Simulation summary

Formula	Space group	Theory	B0 [GPa]
Cu2MgSnSe4	I-42m	DFT (r2SCAN)	59
AlGeTi	Cmcm	DFT (r2SCAN)	118
As2Au	Pa-3	DFT (r2SCAN)	101
F3FeLi	Cmc2_1	r2SCAN+U	78
O5Pb3Ti	P2_1	r2SCAN+rVV10	31
La2Mn2O7Rb	I4/mmm	DFT (r2SCAN)	156
Ta5W	C2/m	DFT (r2SCAN)	216
Li2Cd2O3	R-3m	DFT (r2SCAN)	122
alpha-NiMoO4	C2/m	r2SCAN+U	138
SiTi	Fm-3m	DFT (r2SCAN)	118
Ta2MnB2	P4/mbm	r2SCAN+rVV10	265
Ir2La5	C2/c	DFT (r2SCAN)	45